First-principles data

With r²SCAN, we obtain for Na2OsCdH6 in P-3m1 an electric field gradient Vzz at Na of 1.56 ×10²¹ V/m², a Na quadrupolar asymmetry parameter ηQ of 0.00, a modulus of the sodium nuclear quadrupole coupling e²Qq/h of 3.92 MHz, a highest Na NQR frequency of 1.96 MHz, an electric field gradient Vzz at Cd of -30.8 ×10²¹ V/m² and a Cd quadrupolar asymmetry parameter ηQ of 0.00.
Calculations on NbRhGe in P-6m2 with r²SCAN yield an electric field gradient Vzz at Ge of 10.7 ×10²¹ V/m², a Ge quadrupolar asymmetry parameter ηQ of 0.00, a modulus of the germanium nuclear quadrupole coupling e²Qq/h of 50.7 MHz and a highest Ge NQR frequency of 8.45 MHz.